monoclinic ZrO2 in P21/c, scandium-on-zirconium substitution (ScZr), spin-1/2 center with charge 0 and roughly C1 symmetry; HSE06 (remark: a lower, rearranged state exists); total spin population on the O atoms: 1.04 electrons; total spin population on the Sc atoms: -0.01 electrons; total spin population on the Zr atoms: -0.03 electrons